Within r²SCAN with HSE06 band edges, a Cl-for-O substitution (Cl_O) in y-Y₂Si₂O₇ (defect at 4f (0.33, 0.08, 0.59), synthesis conditions under which it forms most readily) (remark: further charges may be stable) is found to have a defect formation energy of the +1 charge state for EF at the valence band edge of -1.83 eV, a defect formation energy of the 0 charge state for EF at the valence band edge of 3.83 eV and a defect formation energy of the -1 charge state for EF at the valence band edge of 8.97 eV.
the A15 Nb₃Pt(100) surface (Nb-terminated, with Nb₂Pt beneath and, on the other side, Nb₂Pt-terminated, with Nb beneath) was studied in r²SCAN, where its surface energy γ̄ (mean of top and bottom surfaces) equals 2.53 J/m^2 and its average tensile surface stress (τ11 + τ22)/2 equals 3.0 N/m.
the Hf1 Mn1 Sb2(10-10) surface [No. 164] (Sb-terminated, with HfMn beneath) was studied in r²SCAN, where its surface energy per unit area equals 0.94 J/m^2.
A N-for-Se substitution (N_Se) in Ga2 Mg2 S4 Se1 [No. 164] was studied in HSE (remark: further charges may be stable), where its acceptor ionization energy (0/-1) equals 0.16 eV and its (0/-1) defect level below the bottom of the conduction band equals 1.18 eV.